Computed values

| crystal | case | theory | average bond length for the stretching mode [angstrom] |
|---|---|---|---|
| α-cristobalite SiO2(101) surface with 4.9 single silanol groups per nm² | band of the O-H stretch of weakly hydrogen-bonded OH bonded to Si (one mode per cell) at the reacting site before the step O-SiMe3* + SiH2Cl2 → O-SiH2Cl* + SiMe3Cl (earlier: SiMe3(NMe2) binds at O-H and loses NMe2 as HNMe2), cell area 1.6 nm² | rev-vdW-DF2 | 0.981 |